First-principles data

Task: estimate the HISS result for a Li(Ga)-v(O) pair in β-gallium oxide (on the Ga site with 6 O neighbours at a mean 2.00 Å and the O site with 3 Ga neighbours at a mean 1.87 Å, net spin 1 μB at charge -1 and 0 μB at charge -2, in a metastable form at charge -1) (remark: one charge is never the lowest (negative U); the host also self-traps holes; such barriers missed their lab check, and real ones can be far lower).
Answer: Eb,p (classical, CC diagram, q = -2 before capture) 0.88 eV and Marcus hole-capture barrier, q = -2 0.49 eV